As measured, CdTm (Pm-3m) has a = 3.66 Å.
Q: What does vdW-DF-cx give for CsCl-type CdTm?
A: The lattice constant a is 3.636 Å.

Task: estimate the r2SCAN meta-GGA result for Tl2Te3 [Cc].
Answer: lattice constant a 12.109 Å, lattice constant b 6.842 Å, lattice constant c 10.402 Å and cell angle β 122.09 degrees